Simulation summary

* CoTiCl6 (R-3): optB86b-vdW+SOC maximum site-projected spin moment 2.454 Bohr magnetons, largest single-atom μ_orb (magnitude) 0.165 Bohr magnetons
* In2MnZnF6 (Fm-3m), -3% uniaxial strain along [110], other dimensions held: GGA-PBEsol maximum site-projected spin moment 4.515 Bohr magnetons, magnetocrystalline anisotropy per atom (positive favours an easy axis over an easy plane) 0.000 meV atom⁻¹, uniaxial magnetocrystalline anisotropy constant K_u (positive for easy axis) -0.002 MJ/m³, orbital magnetic moment of the most magnetic element 0.000 Bohr magnetons, energy relative to the unstrained structure 5.747 meV atom⁻¹, uniaxial normal stress (compression negative) -3.675 GPa